a CaF2(110) [Fm-3m]/PbSb2O6(11-20) [P-31m] junction was studied in r2SCAN+rVV10, where its work of separation equals 0.773 J m-2, its shortest film–substrate distance equals 2.04 Å and its interface dipole (ID) equals -1.58 eV. a ScNi2(100) [Fd-3m]/CdBr2(0001) [P63mc] [4H polytype] junction was studied in r2SCAN+rVV10 (remark: this method failed a lab check: work of separation), where its work of separation equals 0.523 J m-2. a FePt(001) [P4/mmm]/ZnS(100) [F-43m] junction, fit 2 was studied in r2SCAN+rVV10 (remark: this method failed a lab check: work of separation), where its work of separation equals 2.31 J m-2. Within r2SCAN+rVV10, an Au(110) [Fm-3m]/Ga2O3(100) [C2/m] junction, fit 2 (remark: this method failed a lab check: work of separation) is found to have a work of separation of 0.746 J m-2. Within r2SCAN+rVV10, Cmcm CaTi2O4(001) on Fm-3m Cu(111), fit 2 is found to have a work of separation of 1.82 J m-2, a shortest film–substrate distance of 2.80 Å and a contact potential difference of -2.09 eV. Within r2SCAN+rVV10, a Na2Se(110) [Fm-3m]/Mg2Sn(110) [Fm-3m] junction, fit 3 is found to have a work of separation of 1.07 J m-2, a shortest film–substrate distance of 2.84 Å and an interface dipole (ID) of -1.78 eV. Within r2SCAN+rVV10, a KBr(110) [Fm-3m]/HfGeTe4(010) [Cmc21] junction is found to have a work of separation of 0.159 J m-2, a shortest film–substrate distance of 3.29 Å and an interface dipole (ID) of -0.419 eV. Within r2SCAN+rVV10, P63/mmc AuSn(0001) on I-42d CuAlS2(110) (remark: this method failed a lab check: work of separation) is found to have a work of separation of 0.534 J m-2. Within r2SCAN+rVV10, F-43m GaSb(110) on Pnma SnS(100) is found to have a work of separation of 0.321 J m-2, a shortest film–substrate distance of 3.23 Å and an interface dipole (ID) of 0.285 eV. Within r2SCAN+rVV10, a TaB2(10-11) [P6/mmm]/Te(10-10) [P3121] junction (remark: this method failed a lab check: work of separation) is found to have a work of separation of 1.11 J m-2. a SnS2(0001) [P-3m1]/YCuO2(11-20) [P63/mmc] junction was studied in r2SCAN+rVV10, where its work of separation equals 0.560 J m-2, its shortest film–substrate distance equals 2.83 Å and its interface dipole (ID) equals 1.45 eV. a SrO(100) [Fm-3m]/RuP2(101) [Pnnm] junction was studied in r2SCAN+rVV10, where its work of separation equals 1.07 J m-2, its shortest film–substrate distance equals 1.73 Å and its interface dipole (ID) equals -3.48 eV. Within r2SCAN+rVV10, Pm-3m ScF3(110) on R-3c AlF3(10-14) is found to have a work of separation of 1.58 J m-2, a shortest film–substrate distance of 1.79 Å and an interface dipole (ID) of -1.26 eV. a SrTiO3(110) [Pm-3m]/CdTe(110) [F-43m] junction was studied in r2SCAN+rVV10, where its work of separation equals 0.323 J m-2, its shortest film–substrate distance equals 2.27 Å and its interface dipole (ID) equals -0.216 eV. a SnO2(110) [P42/mnm]/BaZnOS(110) [Cmcm] junction was studied in r2SCAN+rVV10, where its work of separation equals 2.02 J m-2, its shortest film–substrate distance equals 2.07 Å and its interface dipole (ID) equals 1.65 eV. a SrTiO3(110) [Pm-3m]/GaAs(110) [F-43m] junction was studied in r2SCAN+rVV10, where its work of separation equals 1.21 J m-2, its shortest film–substrate distance equals 1.96 Å and its interface dipole (ID) equals -1.42 eV. Ima2 Ca2Al2O5(010) on Ima2 Ca2Ga2O5(010) was studied in r2SCAN+rVV10, where its work of separation equals 3.24 J m-2, its shortest film–substrate distance equals 1.79 Å and its interface dipole (ID) equals -0.00757 eV. P6/mmm VB2(10-11) on P63/mmc AlTi4N3(0001) was studied in r2SCAN+rVV10, where its work of separation equals 4.85 J m-2, its shortest film–substrate distance equals 2.14 Å and its contact potential difference equals -0.156 eV. a TaS2(0001) [P63/mmc]/PtGe(101) [Pnma] junction was studied in r2SCAN+rVV10, where its work of separation equals 1.21 J m-2, its shortest film–substrate distance equals 2.38 Å and its contact potential difference equals 1.09 eV. a Pt(100) [Fm-3m]/ZrAl3(001) [I4/mmm] junction, fit 2 was studied in r2SCAN+rVV10, where its work of separation equals 5.48 J m-2, its shortest film–substrate distance equals 2.37 Å and its contact potential difference equals 1.56 eV. a Pd7Se4(010) [P21212]/TiSi2(010) [Fddd] junction was studied in r2SCAN+rVV10, where its work of separation equals 2.79 J m-2, its shortest film–substrate distance equals 2.26 Å and its contact potential difference equals 0.720 eV. Pnma YAlO3(001) on P2/c GdTaO4(001) was studied in r2SCAN+rVV10, where its work of separation equals 2.31 J m-2, its shortest film–substrate distance equals 1.83 Å and its interface dipole (ID) equals -1.09 eV. Fm-3m YN(100) on Pca21 ZrO2(100) was studied in r2SCAN+rVV10, where its work of separation equals 1.87 J m-2, its shortest film–substrate distance equals 2.22 Å and its interface dipole (ID) equals -1.84 eV. Within r2SCAN+rVV10, a LiI(100) [Fm-3m]/LaN(100) [Fm-3m] junction is found to have a work of separation of 0.451 J m-2, a shortest film–substrate distance of 1.99 Å and an interface dipole (ID) of 0.209 eV.